First-principles data

F-covered Si(111) at 1.3 F atoms/nm², starting from the clean (2×2) reconstruction with adatoms and rest atoms, 1.53 nm² surface cell; HSE06//r²SCAN+rVV10 (remark: r2SCAN+rVV10 missed its lab check on level shifts); valence-band maximum (VBM) of the upper half-slab on the absolute vacuum scale: -5.45 eV; CBM of the slab's upper half vs. vacuum: -4.45 eV
cubic Y2O3 in Ia-3, Ca on Y's site next to a vacancy of O, charge -1, on the Y site with 6 O at 2.28 Å; r²SCAN (remark: leaves out electrons in basins with no nucleus); net Bader charge of one oxygen atom located 3.6 Å from the centre of the defect: -1.49 e; net Bader charge of one yttrium atom located 3.6 Å from the centre of the defect: 2.19 e; net Bader charge of one oxygen atom located 3.7 Å from the centre of the defect: -1.48 e; net Bader charge of one oxygen atom located 3.8 Å from the centre of the defect: -1.49 e; avg. Bader charge (2 Y sites, 4.4 Å from defect center): 2.19 e
CdTe (F-43m) with P replacing 3.12% of the Te atoms (4.5×10²⁰ cm⁻³), neutral dopants in a periodic supercell, lattice constants fixed at the undoped r2SCAN+rVV10 values, without SOC; r²SCAN (remark: not checked against measurements); EV − EF (undoped host with the same number of holes in jellium): 0.126 eV
CdTe (F-43m) with As on 3.12% of the Te sites (4.5×10²⁰ cm⁻³), periodic array of neutral dopants, at the undoped r2SCAN+rVV10 lattice, no spin-orbit coupling; r²SCAN (remark: the same calculation in HSE06 missed its lab check); calculated bandgap shift upon doping, measured between the host-like band edges: -0.057 eV
rutile GeO₂(110) fluorinated to 5.6 terminal F and 5.6 bridging F per nm², etch step *GeF2 + *O + HF(g) + HF(g) → *GeF2-F + *O-H + HF(g) (HF splitting its H-F bond over GeF2 and O, with a second HF as the proton's relay), one Ge whose initial neighbour distances are O 1.84, O 1.84, O 1.86, O 1.86, F 1.92, F 1.92 Å, in a 1.07 nm² cell; r²SCAN+rVV10 (remark: sensitive to the slab's thickness; charges from the smooth valence density); Bader charge on the reacting Ge in the TS: 2.55 e; Bader charge on the reacting O in the TS: -1.27 e
interstitial hydrogen near the interface between amorphous Y₂O₃ and the underlying amorphous SiO₂, z = 3.7 Å into a-Y₂O₃ (z = 0 at interface 1), nearest bonded atoms 1 O at q = +1 and 3 Y at q = -1, εF = ε_VBM of a-Y₂O₃, μ set by molecular H₂; r²SCAN (remark: one site in one model; its depth differs with its charge; not checked against measurements); formation energy (q = +1): -1.88 eV
AlN(112̄0), otherwise clean, reaction C2H5* + H* → C2H6(g) (recombinative desorption) at two bonded surface atoms (Al-C2H5 and N-H), 1.07 nm² supercell; r²SCAN+rVV10 (remark: its k-points omit Γ, so the gap may be too wide); E_HOMO (slab, vs. vacuum, before reaction): -5.60 eV; slab LUMO energy relative to vacuum before the reaction step: -2.32 eV; highest occupied orbital energy E_HOMO of the reacted slab (vacuum level at zero, any gaseous product desorbed): -6.06 eV
perovskite SrZrO₃ with 1 La_Sr and 1 Na_Sr substitutions in 8 formula units, cell relaxed to zero stress, most favorable configuration found, in space group Pm, pseudocubic coordinate system with a ≤ b ≤ c; r²SCAN+rVV10 (remark: this method missed its lab check; the cell is polar, so this may be a frozen ferroelectric's response; its force constants are noisier than usual); soft phonon frequency for polarization along a: 219 cm⁻¹; soft-mode frequency ωs in the b direction: 140 cm⁻¹; ω_soft (E ∥ c): 210 cm⁻¹; fraction of the a-axis ionic permittivity due to the soft mode: 0.30; soft-mode dielectric strength normalised to the sum over all polar phonons (E ∥ b): 0.11; proportion of the ionic dielectric response along c arising from the soft phonon: 0.22
In-Zn-O in the amorphous phase (In:Zn at. ratio 2:1), O vacancy holding one H (charge 0; as H on metal; the missing O was bonded to 2 In and 1 Zn; nearest metals In at 2.1 Å, In at 2.2 Å, Zn at 2.8 Å, In at 3.5 Å and Zn at 3.7 Å); HSE (remark: not checked against measurements; a learned potential made the glass; it may ionize in a larger cell); energy with respect to the mean of the two adjacent charge states (positive means this state is never stable): 0.61 eV
Be and Sn co-doped wurtzite AlN (12.5% and 12.5% of cation sites, respectively), zero pressure, single Al₃₆Be₆Sn₆N₄₈ SQS realization, lowest switching path found with all atoms free to move independently, 48 f.u.; r²SCAN+rVV10; V‡ per cation site: 21.56 Å^3; c/a at the transition state: 1.616; calculated Eg (at the transition state): 2.43 eV
SnO₂ (P42/mnm) doped on the Sn site at an atomic ratio Se/(Se+Sn) of 4.17% (1.1×10²¹ cm⁻³), non-SOC calculation, ordered array of neutral impurities, host at its undoped r2SCAN lattice constants; r²SCAN (remark: not checked against measurements); average energy of the Se p-derived conduction-band level, referenced to the valence band maximum: 4.58 eV; bottom of the Se p level in the conduction band (above the valence band edge): 4.30 eV; upper edge of the Se p states within the conduction band, referred to the VBM: 5.13 eV; occupation of the Se p level in the conduction band: 0.0 %; share on Se of the Se p level in the conduction band: 34 %
aluminum arsenide in No. 216, pulled along [100] under a steady isostatic pressure of 8 GPa, otherwise free to deform, stress and strain zeroed after pressurization; r²SCAN (remark: past the first instability in r2SCAN); min. phonon freq. (22.5% tensile strain, small-supercell q-points, excl. Γ acoustic modes, imaginary if < 0): 1.52 THz; min. phonon freq. (25% tensile strain, small-supercell q-points, excl. Γ acoustic modes, imaginary if < 0): 1.29 THz; min. phonon freq. (27.5% tensile strain, small-supercell q-points, excl. Γ acoustic modes, imaginary if < 0): 1.00 THz
m-zirconium dioxide, Hg dopant on a Zr site, q = -1, S = 1/2, approximately C1 symmetry; PBEsol on HSE06 geometries (remark: this charge is never the stable one); integrated spin density summed over all Hg sites: 0.20 electrons; integrated spin density summed over all O sites: 0.80 electrons; integrated spin density summed over all Zr sites: 0.00 electrons
substitutional P on the Ru site in amorphous Ru₅₀Ti₅₀, unweighted average over sites; r²SCAN (remark: a learned potential made the glass); net Bader charge of P: -1.16 e; Bader region volume of the P atom: 17.5 Å^3; m_P: 0 μB; dNN of P: 2.40 Å
low-cristobalite SiO₂(101) (single-silanol coverage: 4.9 nm⁻²), band of the O-H stretch of weakly hydrogen-bonded OH bonded to Si (the lower in wavenumber of 2 such; one mode per cell) at the reacting site before the step O-H* + Hf(NEt2)4 → O-Hf(NEt2)3* + HNEt2, cell area 1.6 nm²; GGA-PBEsol (remark: not checked against measurements; rough, from few k-points); in-plane infrared intensity Ix + Iy per cell: 540 km/mol
interstitial oxygen in amorphous indium zinc oxide (In:Zn = 1:2), at a site where it rests at charge 0 as a peroxide ion, with O bonded to Zn at 1.97 Å, Zn at 2.08 Å, and O bonded to In at 2.13 Å, In at 2.23 Å, Zn at 2.42 Å, Fermi level at the conduction band minimum, against ½O2; HSE06 (relaxed in HSE06) (remark: a learned potential made the glass; not checked against measurements, and a related check on crystals missed; one site in one model; includes a lasting rearrangement of the glass); defect formation energy, q = -2: -0.09 eV
Ru₇₂Si₁₈N₁₀ (amorphous), generated by the melt-quench method, ionic motion neglected; LDA + Kubo-Greenwood on PBEsol geometries (remark: the same calculation in r2SCAN missed its lab check on glasses; quenched so fast that a real film may be bonded otherwise; a learned potential made the glass); residual electrical resistivity: 135 μΩ cm
clean p(2×2)-reconstructed Ge(100) surface with asymmetric dimers, band of the skeletal bend at N bonded to two C, Ge and Hf (mixed with the Ge-N stretch of N bonded to two C, Ge and Hf; skeletal bend at Hf bonded to two Ge and three N; one mode per cell) at the reacting site after the step Hf(NMe2)4 → Hf(NMe2)3* + NMe2*, cell area 1.3 nm²; GGA-PBEsol (remark: not checked against measurements; another conformer than in r2SCAN+rVV10; the product may have lower forms; rough, from few k-points); in-plane infrared intensity Ix + Iy per cell: 30 km/mol
In-Ga-O in the amorphous phase (In:Ga at. ratio 1:5), O atom (bonded to 2 In and 1 Ga; to 2 In and 2 Ga without the defect; 2.08 Å from the defect) at interstitial H (charge +1; as a hydroxyl; nearest metals Ga at 2.4 Å, Ga at 2.5 Å, Ga at 2.9 Å, In at 3.0 Å and Ga at 3.1 Å); HSE06 on r²SCAN geometries (remark: such values missed their lab check; a learned potential made the glass; includes a lasting rearrangement of the glass); ¹⁷O quadrupolar coupling constant C_Q: -3.60 MHz
InAlP₂ in No. 115, Re dopant on an In site; r²SCAN; closest rhenium–phosphorus distance, charge state +2: 2.32 Å; Re off-site displacement, q = +2: 0.02 Å; closest rhenium–phosphorus distance, charge state +1: 2.33 Å; Re off-site displacement, q = +1: 0.01 Å; closest rhenium–phosphorus distance, charge state 0: 2.33 Å; Re off-site displacement, q = 0: 0.01 Å
the reaction N2O* → NO* + N* on Ir(111) precovered with 7.8 Cl per nm², 1.03 nm² cell; rev-vdW-DF2 (remark: this method missed its lab check on clean surfaces' barriers; the layer rearranges into a higher form than its reference, and a lower one may exist; the search may have missed a lower arrangement of the layer; an earlier saddle may be higher); reverse activation barrier from the separately adsorbed products: 1.40 eV
bare Ru(0001) surface, C atom (bonded to 3 H and C; one of 4 alike) of intact adsorbed Zr(NEtMe)4, areal coverage of 0.63 per square nanometer; r²SCAN ΔSCF on r²SCAN+rVV10 geometries (remark: its lab check passed, but had no case like this); C 1s core-level binding energy (CLBE, Fermi-level reference, aligned to one measured peak): 284.72 eV
Ga dangling bond with three N back-bonds plus an added Cl atom near the interface between SiO₂ and the polar faces of GaN, 0.6 Å inside GaN from interface 1, SiO₂/GaN on the (0001) Ga face; HISS (remark: one site in one model; one charge is only metastable; a lower structure may be missing; the passivant doesn't stay bonded at the defect; the defect moves or rebonds away from this site; its depth differs with its charge; the same calculation in HSE06 missed its lab check); -1/-2 trap level above the GaN valence band edge: 4.89 eV
pre-reactive complex for the protonolysis reaction W(CH₃O)₂Br₃ + CH₃OH → W(CH₃O)₃Br₂ + HBr in the gas phase, doublet state; ωB97X-D3(BJ); ΔS(298 K, 1 bar) relative to separated reactants: -172.5 J/(mol K); net Hirshfeld charge on the first reactant moiety: -0.22 e; spin density summed over the first reactant's atoms: 0.98